DFT results

crystal & system & functional & remark & result \\
\hline
hydroxyl-covered (0001) face of alpha-Al$_2$O$_3$ bearing 15.3 bridged OH groups per square nanometre & C atom (in C2H5Ga; bonded to 2 H, C and Ga) of the adsorbed product of the step O-H* + O-GaEt2* → (O)2GaEt* + C2H6 (earlier: GaEt3 binds at O-H and loses Et as C2H6), coverage = 0.73/nm2 & HSE06 ΔSCF on r²SCAN+rVV10 geometries & its lab check passed, but had no case like this; the product may have lower forms & C 1s binding energy (referenced to the vacuum level of the adsorbate-free surface, calibrated to one measured line) 288.41 eV \\
(101)-oriented α-cristobalite SiO$_2$ with a single-silanol surface concentration of 4.9 × 10¹⁴ cm⁻² & C atom (in C8H20HfN2; bonded to 3 H and C; one of 4 alike) of the adsorbed product of the step O-Hf(NEt2)3* + H → O-Hf(NEt2)2* + HNEt2 (earlier: Hf(NEt2)4 binds at O-H and loses NEt2 as HNEt2), coverage = 0.61/nm2 & HSE06 ΔSCF on r²SCAN+rVV10 geometries & its lab check passed, but had no case like this; the product may have lower forms & C 1s binding energy (referenced to the vacuum level of the adsorbate-free surface, calibrated to one measured line) 289.93 eV \\
bare Ge(100), with buckled dimers (p(2×2)) & C atom (bonded to H and 2 C; one of 2 alike) of intact adsorbed MgCp2, coverage 0.78 per nm² & PBEsol ΔSCF on r²SCAN+rVV10 geometries & its lab check passed, but had no case like this; partly dissociated, with a bond stretched by over 18%; less sure, as electrons probably drifted into a level that the hole pulls down & C 1s binding energy (referenced to the vacuum level of the adsorbate-free surface, calibrated to one measured line) 288.89 eV \\
beta-Si$_3$N$_4$ (0001) (clean surface) & C atom (in C12H9Co2O6; bonded to O and Co; C-O 1.14 Å, C-Co 1.77 Å; one of 3 alike) of reacted dicobalt hexacarbonyl tert-butylacetylene (split into C12H9Co2O6 (on N and Si) and H (on N)), coverage = 0.67/nm2 & r²SCAN ΔSCF on r²SCAN+rVV10 geometries & its lab check passed, but had no case like this; the surface is metastable, as it has a lower form; other products may be lower; less sure, as electrons probably drifted into a level that the hole pulls down & C 1s binding energy (referenced to the vacuum level of the adsorbate-free surface, calibrated to one measured line) 292.09 eV \\
F-terminated amorphous HfO$_2$ (6.7 F nm⁻²) & C atom (bonded to H, 2 C and Ru; one of 10 alike) of intact adsorbed RuCp2, coverage = 0.84/nm2 & r²SCAN ΔSCF on r²SCAN+rVV10 geometries & its lab check passed, but had no case like this; one small patch, and a learned potential made the glass; the surface is metastable, as it has a lower form & C 1s binding energy (referenced to the vacuum level of the adsorbate-free surface, calibrated to one measured line) 290.53 eV \\
bare rutile-phase TiO$_2$ (110) substrate & C atom (in CH3; bonded to 3 H, and to Ti of the surface) of the adsorbed product of the step InMe3 → InMe2* + Me*, coverage = 0.87/nm2 & r²SCAN ΔSCF on r²SCAN+rVV10 geometries & its lab check passed, but had no case like this; the product may have lower forms & C 1s binding energy (referenced to the vacuum level of the adsorbate-free surface, calibrated to one measured line) 288.54 eV \\
bare W(110) & C atom (in CF; bonded to F, and to 4 W of the surface) of reacted CF2 (split into CF (on W) and F (on W)), coverage 0.88 per nm² & r²SCAN ΔSCF on r²SCAN+rVV10 geometries & its lab check passed, but had no case like this; other products may be lower & C 1s core-level binding energy relative to E$_F$ (calibrated against one experimental peak) 284.52 eV \\
hydroxylated monoclinic ZrO2(-111), with 4.5 bridging OH per nm² & C atom (in C6H16HfN2; bonded to 3 H and N; one of 2 alike) of the adsorbed product of the step O-H* + O-Hf(NEtMe)3* → (O)2Hf(NEtMe)2* + HNEtMe (earlier: Hf(NEtMe)4 binds at O-H and loses NEtMe as HNEtMe), coverage 0.75 per nm² & r²SCAN ΔSCF on r²SCAN+rVV10 geometries & its lab check passed, but had no case like this; the product may have lower forms & C 1s binding energy (referenced to the vacuum level of the adsorbate-free surface, calibrated to one measured line) 289.99 eV \\
clean wz-ZnO(10$\bar{1}$0) surface & C atom (in C9H21O3Ti; bonded to 3 H and C; C-C 1.51 Å; one of 4 alike) of the adsorbed product of the step Ti(OiPr)4 → Ti(OiPr)3* + OiPr*, coverage = 0.75/nm2 & PBEsol ΔSCF on r²SCAN+rVV10 geometries & its lab check passed, but had no case like this; the product may have lower forms & C 1s binding energy (referenced to the vacuum level of the adsorbate-free surface, calibrated to one measured line) 289.91 eV \\